HSE06 + spin-orbit coupling predicts that InSb3S6 in P2_1/m, #11 has a largest principal value of the undoped σ/τ tensor at 900 K of 0.00074 ×10¹⁸ per Ω m s, an undoped conductivity-to-relaxation-time ratio in the second most conductive principal direction at 900 K of 8.1e-05 ×10¹⁸ per Ω m s and a smallest eigenvalue of the σ/τ tensor at zero doping and 900 K of 4.2e-05 ×10¹⁸ per Ω m s.

r2SCAN + spin-orbit coupling gives PbFCl-type NdSeF an undoped electrical conductivity over relaxation time along the a axis at 600 K of 5.8e-05 ×10¹⁸ per Ω m s, an undoped electrical conductivity over relaxation time along the a axis at 900 K of 0.0049 ×10¹⁸ per Ω m s, a ratio of c-axis electrical conductivity to relaxation time at 600 K without doping of 1.1e-05 ×10¹⁸ per Ω m s and a ratio of c-axis electrical conductivity to relaxation time at 900 K without doping of 0.0010 ×10¹⁸ per Ω m s.

r2SCAN + spin-orbit coupling predicts that AgHg2InS4 in Cm, #8 (remark: The undoped crystal's own electrons and holes change the coefficient by 10 μV/K or more up to 10¹⁹ per cm³ at 300 K, up to 10²⁰ at 600 K and up to 10²⁰ at 900 K, and the second set's often at heavier doping and lower temperature too. Those values, of which some even have their sign reversed, hang on the gap, and on giving electrons and holes the same relaxation time. r2SCAN usually makes a gap too narrow. HSE06 gives these bands a gap of 0.68 eV) has a smallest eigenvalue of the σ/τ tensor at zero doping and 300 K of 0.20 ×10¹⁸ per Ω m s, a smallest eigenvalue of the σ/τ tensor at zero doping and 600 K of 0.99 ×10¹⁸ per Ω m s and a smallest eigenvalue of the σ/τ tensor at zero doping and 900 K of 2.2 ×10¹⁸ per Ω m s.

r2SCAN + spin-orbit coupling predicts that LaCuTeS in P2_1/c, #14 (remark: The undoped crystal's own electrons and holes change the coefficient by 10 μV/K or more up to 10¹⁸ per cm³ at 600 K and up to 10¹⁹ at 900 K, and the second set's often at heavier doping and lower temperature too. Those values hang on the gap, and on giving electrons and holes the same relaxation time. r2SCAN usually makes a gap too narrow. HSE06 gives these bands a gap of 0.87 eV) has a largest principal value of the undoped σ/τ tensor at 300 K of 6e-05 ×10¹⁸ per Ω m s, a largest principal value of the undoped σ/τ tensor at 600 K of 0.029 ×10¹⁸ per Ω m s, a largest principal value of the undoped σ/τ tensor at 900 K of 0.29 ×10¹⁸ per Ω m s, an undoped conductivity-to-relaxation-time ratio in the second most conductive principal direction at 300 K of 3.2e-05 ×10¹⁸ per Ω m s, an undoped conductivity-to-relaxation-time ratio in the second most conductive principal direction at 600 K of 0.017 ×10¹⁸ per Ω m s and an undoped conductivity-to-relaxation-time ratio in the second most conductive principal direction at 900 K of 0.18 ×10¹⁸ per Ω m s.